First-principles data

SiH₂I₂* scission to SiHI₂* + H* on Si-terminated IrSi (011) (axis convention b < a < c) precovered by 7.6 Si nm⁻², 1.57 nm² cell | harmonic transition-state theory on rev-vdW-DF2 (remark: this method missed its lab check on clean surfaces' barriers) | log10 of the forward rate constant in s⁻¹ (200 °C) 11.4 | log10 of the forward rate constant in s⁻¹ (300 °C) 11.6 | log10 of the forward rate constant in s⁻¹ (400 °C) 11.7 | log10 of the backward rate constant in s⁻¹ (300 °C, per site at unit coverages) -7.5 | log10 of the reaction probability per collision from the gas (300 °C) -0.5
the reaction Ru(CO)5* → Ru(CO)4* + CO* on Ru(0001) | harmonic transition-state theory on rev-vdW-DF2 (remark: this method missed its lab check on barriers; a ligand is bound by another atom than usual; it probably has a faster way to split) | log10 of the forward rate constant in s⁻¹ (200 °C) 12.5 | log10 of the forward rate constant in s⁻¹ (300 °C) 12.6 | log10 of the forward rate constant in s⁻¹ (400 °C) 12.6
reaction of adsorbed HfBr with adsorbed H to give adsorbed Hf and adsorbed HBr on the Hf/N-terminated (100) surface of HfN | harmonic transition-state theory on RPBE//rev-vdW-DF2 (remark: freeing the products takes more than this barrier; probably too high; only an estimate, as no saddle converged; a reactant or product has no intact minimum) | log10 of the forward rate constant in s⁻¹ (200 °C, per site at unit coverages) -19.0 | log10 of the forward rate constant in s⁻¹ (300 °C, per site at unit coverages) -13.1 | log10 of the forward rate constant in s⁻¹ (400 °C, per site at unit coverages) -9.0
MoOCl₄* → MoCl₄* + O* on Mo(110) precovered with 5.3 CO/nm², 1.12 nm² cell | harmonic transition-state theory on rev-vdW-DF2 (remark: this method missed its lab check on clean surfaces' barriers; a pose with a barely broken bond is lower; an adsorbed state may be short-lived; it may split as it lands; the saddle has no imaginary mode on a rigid slab; the layer rearranges into a higher form than its reference, and a lower one may exist; may be too fast, as any rise to the separated fragments isn't counted; further bonds break past the saddle) | log10 of the forward rate constant in s⁻¹ (200 °C) 12.2 | log10 of the forward rate constant in s⁻¹ (300 °C) 12.2 | log10 of the forward rate constant in s⁻¹ (400 °C) 12.2
CH₂CHCCCHCHC(a) → CHCHCCCHCHC(a) + H(a) on the Ir(100) facet | harmonic transition-state theory on r2SCAN+rVV10//rev-vdW-DF2 (remark: the same calculation in rev-vdW-DF2 missed its lab check on barriers) | log10 of the forward rate constant in s⁻¹ (200 °C) 11.4 | log10 of the forward rate constant in s⁻¹ (300 °C) 11.7 | log10 of the forward rate constant in s⁻¹ (400 °C) 11.9 | log10 of the backward rate constant in s⁻¹ (300 °C, per site at unit coverages) 7.0
reaction Rh(MeCp)* → Rh* + (MeCp)* on Rh(100) | harmonic transition-state theory on r2SCAN+rVV10//rev-vdW-DF2 (remark: the same calculation in rev-vdW-DF2 missed its lab check on barriers; a ligand is bound by another atom than usual; an adsorbate's ring lies on the surface, and has nearly left its metal) | log10 of the forward rate constant in s⁻¹ (200 °C) 10.6 | log10 of the forward rate constant in s⁻¹ (300 °C) 11.0 | log10 of the forward rate constant in s⁻¹ (400 °C) 11.3
the reaction Al(CH3)3F* → Al(CH3)2F* + CH3* on Al-terminated D023-ZrAl3(110) | harmonic transition-state theory on optB88-vdW//rev-vdW-DF2 (remark: the same calculation in rev-vdW-DF2 missed its lab check on barriers; no saddle was found on the path) | log10 of the forward rate constant in s⁻¹ (200 °C) 10.4 | log10 of the forward rate constant in s⁻¹ (300 °C) 10.9 | log10 of the forward rate constant in s⁻¹ (400 °C) 11.3 | log10 of the backward rate constant in s⁻¹ (300 °C, per site at unit coverages) 7.5
the reaction AlCl3* → AlCl2* + Cl* on Al/Ni-terminated NiAl(110) precovered with 22.4 Ni per nm², 0.94 nm² cell | harmonic transition-state theory on RPBE//rev-vdW-DF2 (remark: the surface itself rearranges; the program warned about an electronic state; the layer rearranges into a higher form than its reference, and a lower one may exist; may be too fast, as any rise to the separated fragments isn't counted) | log10 of the forward rate constant in s⁻¹ (200 °C) 5.3 | log10 of the forward rate constant in s⁻¹ (300 °C) 6.6 | log10 of the forward rate constant in s⁻¹ (400 °C) 7.5
the reaction Ta(CH3)(NH)Cl* → Ta(CH3)Cl* + NH* on N-terminated ε-TaN(10-11) | harmonic transition-state theory on RPBE//rev-vdW-DF2 (remark: the saddle has no imaginary mode on a rigid slab) | log10 of the forward rate constant in s⁻¹ (200 °C) 1.9 | log10 of the forward rate constant in s⁻¹ (300 °C) 3.7 | log10 of the forward rate constant in s⁻¹ (400 °C) 5.0 | log10 of the backward rate constant in s⁻¹ (300 °C, per site at unit coverages) 7.6
SiF₄* scission to SiF₃* + F* on Si-terminated PtSi (011) (axis convention b < a < c) precovered by 10.1 Si nm⁻², 1.58 nm² cell | harmonic transition-state theory on optB88-vdW//rev-vdW-DF2 (remark: the same calculation in rev-vdW-DF2 missed its lab check on clean surfaces' barriers) | log10 of the forward rate constant in s⁻¹ (200 °C) 3.3 | log10 of the forward rate constant in s⁻¹ (300 °C) 4.7 | log10 of the forward rate constant in s⁻¹ (400 °C) 5.7 | log10 of the backward rate constant in s⁻¹ (300 °C, per site at unit coverages) -1.1 | log10 of the reaction probability per collision from the gas (300 °C) -7.6
elementary step Si₂Cl₆* → SiCl₂SiCl₃* + Cl* on Si-terminated MoSi₂(112) (tetragonal phase) at an initial Cl* coverage of 6.5 nm⁻², 1.24 nm² cell | harmonic transition-state theory on optB88-vdW//rev-vdW-DF2 (remark: the same calculation in rev-vdW-DF2 missed its lab check on clean surfaces' barriers; the surface itself rearranges; the saddle has no imaginary mode on a rigid slab; the layer rearranges into a higher form than its reference, and a lower one may exist; may include a further rebuilding of the surface; the barrier may be too low, as DFT didn't follow the whole path; may be too fast, as any rise to the separated fragments isn't counted) | log10 of the forward rate constant in s⁻¹ (200 °C) -6.5 | log10 of the forward rate constant in s⁻¹ (300 °C) -3.1 | log10 of the forward rate constant in s⁻¹ (400 °C) -0.7
the reaction Ti(C6H6)2* → Ti(cyclo[CCHCHCHCHCH])(C6H6)* + H* on N/Ti-terminated TiN(100) | harmonic transition-state theory on r2SCAN+rVV10//rev-vdW-DF2 (remark: the same calculation in rev-vdW-DF2 missed its lab check on barriers; the barrier may be too low, as DFT didn't follow the whole path) | log10 of the forward rate constant in s⁻¹ (200 °C) 3.7 | log10 of the forward rate constant in s⁻¹ (300 °C) 5.3 | log10 of the forward rate constant in s⁻¹ (400 °C) 6.4 | log10 of the backward rate constant in s⁻¹ (300 °C, per site at unit coverages) 3.3 | log10 of the reaction probability per collision from the gas (300 °C) -1.9